Simulation summary

Task: estimate the MACE-MPA-0 (machine-learned potential) result for BaNbNO2 (P4mm).
Answer: formation energy -2.3 eV per atom

Q: What does HSE06 give for monoclinic Co<sub>3</sub>Cs<sub>2</sub>KSe<sub>6</sub> (C2/m)?
A: The formation energy is -0.6 eV per atom.

Task: estimate the LDA result for hexagonal TeY<sub>2</sub>Zn<sub>2</sub> (P-6m2).
Answer: formation energy -0.8 eV per atom

Task: estimate the r²SCAN result for orthorhombic O<sub>8</sub>Si<sub>3</sub>Ti (Pmmm).
Answer: formation energy -3.0 eV per atom

Q: What does LDA give for LaSeS (Cm) (remark: doubtful: it includes the strain energy of another functional's geometry)?
A: The formation energy is -1.8 eV per atom.

Task: estimate the PET-MAD-S 1.6+D3(BJ) (machine-learned potential) result for monoclinic At<sub>4</sub>La<sub>3</sub>Se<sub>3</sub>TeY (Cm).
Answer: formation energy -1.9 eV per atom

Q: What does vdW-DF-C09 give for hexagonal AlNiZr (P6<sub>3</sub>/mmc) (remark: doubtful: it includes the strain energy of another functional's geometry)?
A: The formation energy is -0.6 eV per atom.

Q: What does GGA-PBEsol give for orthorhombic ordered In<sub>0.25</sub>Al<sub>0.75</sub>P<sub>0.25</sub>Sb<sub>0.75</sub> (Pmm2)?
A: The formation energy is -0.2 eV per atom.

Q: What does r²SCAN give for LiCu2VS3Se (Cm)?
A: The formation energy is -0.9 eV per atom.

Task: estimate the GGA-PBEsol result for BaNiRhP2 (I-4m2).
Answer: formation energy -0.9 eV per atom

Q: What does r²SCAN give for monoclinic Ge<sub>6</sub>Se<sub>5</sub>Te (C2/m)?
A: The formation energy is -0.1 eV per atom.

Q: What does LDA give for rhombohedral ordered Sr<sub>0.5</sub>Ca<sub>0.5</sub>O (R-3m)?
A: The formation energy is -3.2 eV per atom.